Zr₂TiVS₈ (P3̄m1), neutral Hᵢ defect, 36-atom supercell / PBEsol+SOC (remark: doubtful: the moment doesn't fit the electron count, so bands are partly filled on this k-mesh) / cell spin magnetic moment: 2.981 Bohr magnetons / maximum local spin moment: 1.234 Bohr magnetons / maximum on-site orbital magnetic moment (absolute value): 0.021 Bohr magnetons
Na₂LiTlCl₆ (R3), neutral Na_Tl defect, 40-atom supercell / r2SCAN / cell spin magnetic moment: 2 Bohr magnetons / maximum local spin moment: 0.460 Bohr magnetons
LiCaUF8 (I-4), neutral F vacancy (3-fold site), 33-atom cell / PBEsol / cell spin magnetic moment: 4 Bohr magnetons / maximum local spin moment: 1.184 Bohr magnetons
karrooite (MgTi₂O₅) (Cmcm), Ga_Mg defect, 25% Ga-doped / r²SCAN+D3(BJ)-ATM / cell spin magnetic moment: 1 Bohr magnetons / maximum local spin moment: 0.125 Bohr magnetons
Y₂C₃N₆ (C2/m), Sm_Y defect, 1 in every 6 substituted / PBEsol / cell spin magnetic moment: 5 Bohr magnetons / maximum local spin moment: 5.048 Bohr magnetons
KLaGeSe₄ (P2₁), neutral Ge_Se defect (site 1 of 4), 28-atom supercell / LAK / cell spin magnetic moment: 2 Bohr magnetons / maximum local spin moment: 0.558 Bohr magnetons
Ga₃Al₅As₄Sb₄ (R3m), Si_Sb defect (site 4 of 4), 1 in every 12 substituted / r2SCAN (remark: doubtful) / cell spin magnetic moment: 0.250 Bohr magnetons / maximum local spin moment: 0.041 Bohr magnetons
N2H3I3 (P21/m), neutral H vacancy (site 1 of 2), 32-atom cell / r²SCAN+rVV10 / cell spin magnetic moment: 1 Bohr magnetons / maximum local spin moment: 0.547 Bohr magnetons
K₂Li₂ZrTe₄ (C2), Y_Zr defect, 1 in every 4 substituted / HSE06 (remark: doubtful) / cell spin magnetic moment: 0.500 Bohr magnetons / maximum local spin moment: 0.099 Bohr magnetons
Al7P2AsSb4 (R3m), Sn substituting for Sb (site 1 of 4), 1 in 16 / HSE06 (remark: doubtful) / cell spin magnetic moment: 0.000 Bohr magnetons / maximum local spin moment: 0.000 Bohr magnetons
LiNbO3-type ZnGeO3 (R3c), B substituting for Ge, 1 in 8 / r²SCAN+D3(BJ)-ATM / cell spin magnetic moment: 1 Bohr magnetons / maximum local spin moment: 0.139 Bohr magnetons
ScAl₂N₃ (Cm), C_N defect (site 2 of 6), 16.7% C-doped / PBEsol (remark: doubtful) / cell spin magnetic moment: 0.163 Bohr magnetons / maximum local spin moment: 0.046 Bohr magnetons
A-type Y₂O₃ (P3̄m1), N_O defect (6-fold site), 1 in every 18 substituted / PBEsol / cell spin magnetic moment: 1 Bohr magnetons
Mn₂AgSnSe₄ (I4̄2m), neutral V_Mn defect, 32-atom supercell / HSE06 / cell spin magnetic moment: 3.273 Bohr magnetons / maximum local spin moment: 4.446 Bohr magnetons
BaZnSe₂ (P4₂/m), In_Zn defect, 1 in every 8 substituted / PBEsol (remark: doubtful: the moment doesn't fit the electron count, so bands are partly filled on this k-mesh) / cell spin magnetic moment: 0.750 Bohr magnetons / maximum local spin moment: 0.133 Bohr magnetons
M'-type YTaO₄, Sc_Ta defect, 1 in every 4 substituted / N12 / cell spin magnetic moment: 2 Bohr magnetons / maximum local spin moment: 0.572 Bohr magnetons
rhombohedral perovskite LaAlO₃, Er_La defect, 1 in every 8 substituted / PBEsol / cell spin magnetic moment: 3 Bohr magnetons / maximum local spin moment: 2.815 Bohr magnetons
Te4O9 (R-3), Ag substituting for Te (6-fold site), 1 in 8 / r²SCAN+D3(BJ) / cell spin magnetic moment: 0.999 Bohr magnetons / maximum local spin moment: 0.072 Bohr magnetons
Sr₃CaIrO₆ (R3̄c), P_O defect, 1 in every 24 substituted / r2SCAN / cell spin magnetic moment: 3 Bohr magnetons / maximum local spin moment: 0.572 Bohr magnetons
MgAu2O4 (C2/c), neutral Au-on-Mg antisite, 28-atom cell / optB88-vdW / cell spin magnetic moment: 0.999 Bohr magnetons / maximum local spin moment: 0.416 Bohr magnetons
CuMoO₄-III (P1̄), Ru_Mo defect, 1 in every 4 substituted / r2SCAN (remark: not the ground state; doubtful) / cell spin magnetic moment: 2 Bohr magnetons / maximum local spin moment: 0.870 Bohr magnetons
ZnAl6SnN8 (P-42m), Pb substituting for Al (site 3 of 3), 1 in 12 / PBEsol (remark: doubtful) / cell spin magnetic moment: 0.109 Bohr magnetons / maximum local spin moment: 0.016 Bohr magnetons
Ca2Nb2O7 (Fd-3m), Ag substituting for Ca, 1 in 8 / r2SCAN / cell spin magnetic moment: 1 Bohr magnetons / maximum local spin moment: 0.400 Bohr magnetons
RbLaW₂O₈ (C2/m), Cl_O defect (site 4 of 5), 1 in every 16 substituted / r2SCAN / cell spin magnetic moment: 1 Bohr magnetons
BaCuCrTe₃ (P2₁/m), neutral V_Te defect (next to 1 Cr and 3 Cu), 24-atom supercell / PBEsol / cell spin magnetic moment: 12 Bohr magnetons / maximum local spin moment: 3.111 Bohr magnetons
Rb₄IrO₄ (C2/m), neutral Oᵢ defect, 36-atom supercell / r2SCAN / cell spin magnetic moment: 12 Bohr magnetons / maximum local spin moment: 1.355 Bohr magnetons
TaCrAlC (P6̄m2), neutral V_Al defect (next to 6 Al and 6 Ta), 32-atom supercell / r2SCAN (remark: doubtful) / cell spin magnetic moment: 12.54 Bohr magnetons
MgZn3S2Te2 (P3m1), neutral Mg vacancy (next to 1 S and 3 Te), 48-atom cell / r²SCAN+D4 (remark: doubtful) / cell spin magnetic moment: 0.209 Bohr magnetons / maximum local spin moment: 0.041 Bohr magnetons
Ag₂PtF₆ (R3̄), Zn_Ag defect, 1 in every 8 substituted / PBEsol / cell spin magnetic moment: 0.997 Bohr magnetons / maximum local spin moment: 0.200 Bohr magnetons
Rb₄KI₅ (Immm), neutral V_I defect (site 3 of 3), 30-atom supercell / PBEsol / cell spin magnetic moment: 0.951 Bohr magnetons / maximum local spin moment: 0.025 Bohr magnetons
Na2YAgI6 (R3), neutral I vacancy (3-fold site), 30-atom cell / LDA (remark: doubtful: the moment doesn't fit the electron count, so bands are partly filled on this k-mesh) / cell spin magnetic moment: 0.822 Bohr magnetons / maximum local spin moment: 0.140 Bohr magnetons
InAl₇P₂As₆ (Pm), Cd_Al defect (site 6 of 7), 1 in every 14 substituted / r2SCAN (remark: doubtful: the moment doesn't fit the electron count, so bands are partly filled on this k-mesh) / cell spin magnetic moment: 0.774 Bohr magnetons / maximum local spin moment: 0.130 Bohr magnetons